BEEF-vdW run on AgBrCl2ILiTl2 (Pmm2, No. 25) (remark: doubtful: the cell and its end members may not have kept one structure) finished: energy of mixing from Tl2LiAgBr2Cl2 and Tl2LiAgI2Cl2 in the Pmm2 structure = -1.919 meV/atom